Computed values

1. clean (111) surface of copper, reaction [C4H9S]* + TiBr4 → Br* + [C4H9S]TiBr3 at a full inhibitor layer of butanethiol (bound by BuSH → C4H9S* + ½ H2; 6.1 per nm²), less one molecule per cell,, cell footprint 1.48 nm²: r²SCAN+rVV10 (remark: not checked against measurements; the top may be a constrained point on the way into the layer) energy of the transition state with respect to the separated reactants 0.20 eV
2. clean (0001) surface of cobalt, reaction C4H9S* + H2 → BuSH + H* at a full inhibitor layer of butanethiol (bound by BuSH → C4H9S* + ½ H2; 6.1 per nm²), cell footprint 1.47 nm²: RPBE//r²SCAN+rVV10 (remark: r2SCAN+rVV10 missed its lab check on layers' densities and losses; a higher saddle may lie on the way; a lower path may exist; the saddle may be that of another motion) energy of the transition state with respect to the separated reactants 1.44 eV, max ΔE‡ from a minimum on the path 0.64 eV
3. clean (110) surface of tungsten, reaction HfCp2Me2 → Hf(C5H5)2Me* + Me* (HfCp2Me2 = bis(cyclopentadienyl)dimethylhafnium) at a full inhibitor layer of aniline (bound by aniline → C6H6N* + ½ H2; 2.7 per nm²), less one molecule per cell,, cell footprint 1.48 nm²: r²SCAN+rVV10 (remark: not checked against measurements; a lower path may exist) energy of the transition state with respect to the separated reactants -0.06 eV, activation energy from the adsorbed state 1.03 eV
4. clean TiN (100) facet, reaction [C6H5N]H* + Mn(iPr-amd)2 → [C6H5N]Mn(iPr-amd)* + HiPr-amd (Mn(iPr-amd)2 = bis(N,N'-diisopropylacetamidinato)manganese) at a full inhibitor layer of aniline (bound by aniline → C6H6N* + ½ H2; 4.5 per nm²), less one molecule per cell,, cell footprint 1.78 nm²: rev-vdW-DF2//r²SCAN+rVV10 (remark: not checked against measurements; a higher saddle may lie on the way; an unconfirmed saddle) energy of the transition state with respect to the separated reactants 2.34 eV, activation energy from the adsorbed state 3.12 eV
5. amorphous SiO2 with 4.1 OH per nm², reaction O-[C3H9Si]* + Ru(EtCp)(NC4H4) → O-Ru(NC4H4)* + [C3H9Si]EtCp (Ru(EtCp)(NC4H4) = (ethylcyclopentadienyl)(pyrrolyl)ruthenium) at a full inhibitor layer of (dimethylamino)trimethylsilane (bound by SiMe3(NMe2) + H* → SiC3H9* + C2H7N; 2.8 per nm²), less one molecule per cell,, 1.45 nm² cell: HSE06-D3(BJ)//r²SCAN+rVV10 (remark: not checked against measurements; a higher saddle may lie on the way; from a constrained structure, not a true saddle; one patch of a glass that a learned potential made; the slab has a lower form) energy of the transition state with respect to the separated reactants 3.38 eV, activation energy from the adsorbed state 4.17 eV
6. NH2/NH-terminated amorphous Si3N4 (4.3 NH2/nm², 4.3 NH/nm²), reaction N-H* + Hf(NMe2)4 → N-Hf(NMe2)3* + HNMe2 (Hf(NMe2)4 = tetrakis(dimethylamido)hafnium) at a full inhibitor layer of pinacolborane (bound by HBpin + H* → BC6H12O2* + H2; 1.7 per nm²), cell footprint 1.16 nm²: optB88-vdW//r²SCAN+rVV10 (remark: not checked against measurements; its edge-sharing tetrahedra may be unusually reactive; one patch of a glass that a learned potential made; the slab has a lower form) energy of the transition state with respect to the separated reactants 0.33 eV, activation energy from the adsorbed state 1.51 eV, ΔE_TS = E_TS(with inhibitor) − E_TS(without inhibitor), best site on each surface 1.27 eV, reaction energy with the products still adsorbed, referenced to the separated reactants 0.24 eV, reaction energy from the separated reactants to the separated products 0.84 eV
7. clean CoSi2(111) surface with Si-Co-Si trilayer termination, reaction [C4H9S]* + HfCl4 → Cl* + [C4H9S]HfCl3 at a full inhibitor layer of butanethiol (bound by BuSH → C4H9S* + H*; 3.6 per nm²), cell footprint 1.10 nm²: rev-vdW-DF2//r²SCAN+rVV10 (remark: not checked against measurements; from a constrained structure, not a true saddle) energy of the transition state with respect to the separated reactants 0.36 eV, activation energy from the adsorbed state 0.73 eV
8. non-crystalline HfO2 with 6.7 surface OH groups per square nanometer, reaction [C2H5O]* + Hf(NEtMe)4 → NEtMe* + [C2H5O]Hf(NEtMe)3 (Hf(NEtMe)4 = tetrakis(ethylmethylamido)hafnium) at a full inhibitor layer of ethanol (bound by EtOH + OH* → C2H5O* + H2O; 5.9 per nm²), cell footprint 1.19 nm²: HSE06-D3(BJ)//r²SCAN+rVV10 (remark: not checked against measurements; from a constrained structure, not a true saddle; one patch of a glass that a learned potential made) energy of the transition state with respect to the separated reactants 2.10 eV
9. clean (0001) surface of ruthenium, reaction Ru(EtCp)2 → C14H17Ru* + H* (by C-H scission; Ru(EtCp)2 = bis(ethylcyclopentadienyl)ruthenium) at a full inhibitor layer of p-toluidine (bound by toluidine → C7H8N* + ½ H2; 1.9 per nm²), cell footprint 1.57 nm²: rev-vdW-DF2//r²SCAN+rVV10 (remark: not checked against measurements) energy of the transition state with respect to the separated reactants 1.08 eV, activation energy from the adsorbed state 1.83 eV, ΔE_TS = E_TS(with inhibitor) − E_TS(without inhibitor), best site on each surface 2.92 eV, reaction energy with the products still adsorbed, referenced to the separated reactants 0.54 eV
10. clean (111) surface of iridium, reaction [C5H14NSi]* + Hf(NMe2)4 → NMe2* + [C5H14NSi]Hf(NMe2)3* (Hf(NMe2)4 = tetrakis(dimethylamido)hafnium) at a full inhibitor layer of (dimethylamino)trimethylsilane (bound by SiMe3(NMe2) → SiC5H14N* + ½ H2; 1.9 per nm²), cell footprint 1.59 nm²: optB88-vdW//r²SCAN+rVV10 (remark: not checked against measurements) energy of the transition state with respect to the separated reactants 1.10 eV, activation energy from the adsorbed state 2.13 eV, reaction energy with the products still adsorbed, referenced to the separated reactants 0.53 eV
11. distorted bare cubic TaN(100) surface, reaction [C5H14NSi]* + HfCl4 → Cl* + [C5H14NSi]HfCl3* at a full inhibitor layer of (dimethylamino)trimethylsilane (bound by SiMe3(NMe2) → SiC5H14N* + ½ H2; 1.9 per nm²), cell footprint 1.54 nm²: rev-vdW-DF2//r²SCAN+rVV10 (remark: not checked against measurements; from a constrained structure, not a true saddle; its electronic state is in doubt; other bonds change too; the ideal slab's distortion is peculiar to this cell; the true top may be higher) energy of the transition state with respect to the separated reactants 1.64 eV, activation energy from the adsorbed state 3.85 eV
12. adsorbate-free (010) face of NiSi (Miller indices referred to the Pnma cell with b shortest), reaction [C6H5N]H* + Ru(EtCp)2 → [C6H5N]Ru(EtCp)* + EtCpH (Ru(EtCp)2 = bis(ethylcyclopentadienyl)ruthenium) at a full inhibitor layer of aniline (bound by aniline → C6H6N* + H*; 2.7 per nm²), less one molecule per cell,, cell footprint 1.13 nm²: optB88-vdW//r²SCAN+rVV10 (remark: not checked against measurements; from a constrained structure, not a true saddle; the slab has a lower form) energy of the transition state with respect to the separated reactants 2.59 eV
13. non-crystalline Al2O3 with 7.2 surface OH groups per square nanometer, reaction O-H* + MoCl5 → O-MoCl4* + HCl at a full inhibitor layer of phenylphosphonic acid (bound by PhPO3H2 + OH* → PC6H6O3* + H2O; 3.6 per nm²), less one molecule per cell,, cell footprint 1.11 nm²: r²SCAN+rVV10 (remark: not checked against measurements; one patch of a glass that a learned potential made; the slab has a lower form) energy of the transition state with respect to the separated reactants 0.15 eV, activation energy from the adsorbed state 1.28 eV, ΔE_TS = E_TS(with inhibitor) − E_TS(without inhibitor), best site on each surface 1.46 eV, reaction energy with the products still adsorbed, referenced to the separated reactants -0.01 eV, reaction energy from the separated reactants to the separated products -0.59 eV
14. Mo native oxide, modeled as a-MoO3 with 4.1 OH/nm², reaction O-H* + Hf(NMe2)4 → O-Hf(NMe2)3* + HNMe2 (Hf(NMe2)4 = tetrakis(dimethylamido)hafnium) at a full inhibitor layer of 3-hexyne (bound by hexyne + H* → C6H11*; 2.7 per nm²), less one molecule per cell,, cell footprint 1.46 nm²: r²SCAN+rVV10 (remark: not checked against measurements; a surface atom is drawn up, over an unknown barrier; from a constrained structure, not a true saddle; one patch of a glass that a learned potential made) energy of the transition state with respect to the separated reactants -1.28 eV
15. amorphous WO3 surface bearing 4.1 OH groups per square nanometer, a model of the native oxide on W metal, reaction O-H* + Ru(EtCp)2 → O-Ru(EtCp)* + EtCpH (Ru(EtCp)2 = bis(ethylcyclopentadienyl)ruthenium) at a full inhibitor layer of 3-hexyne (bound by hexyne + H* → C6H11*; 2.7 per nm²), less one molecule per cell,, cell footprint 1.46 nm²: optB88-vdW//r²SCAN+rVV10 (remark: not checked against measurements; from a constrained structure, not a true saddle; one patch of a glass that a learned potential made) energy of the transition state with respect to the separated reactants 0.77 eV, activation energy from the adsorbed state 2.02 eV, ΔE_TS = E_TS(with inhibitor) − E_TS(without inhibitor), best site on each surface 1.15 eV
16. Mo(110) with a (2×1) array of threefold-coordinated O adatoms at a coverage of 0.5 ML, reaction [C6H5N]H* + Hf(NMe2)4 → [C6H5N]Hf(NMe2)3* + HNMe2 (Hf(NMe2)4 = tetrakis(dimethylamido)hafnium) at a full inhibitor layer of aniline (bound by aniline → C6H6N* + ½ H2; 3.9 per nm²), less one molecule per cell,, cell footprint 1.82 nm²: rev-vdW-DF2//r²SCAN+rVV10 (remark: not checked against measurements; from a constrained structure, not a true saddle) energy of the transition state with respect to the separated reactants 0.97 eV, activation energy from the adsorbed state 1.69 eV